Calculated properties

Compound & Case & Theory & Remark & net spin magnetic moment per cell [μ_B] & Maximum site-projected spin moment [μ_B] \\
\hline
BiSb3Se4Te2 & neutral Bi-on-Se antisite (site 2 of 4) in a sheet, 20-atom simulation cell & DFT-PBEsol & doubtful: the moment doesn't fit the electron count, so bands are partly filled on this k-mesh & 0.753 & 0.084 \\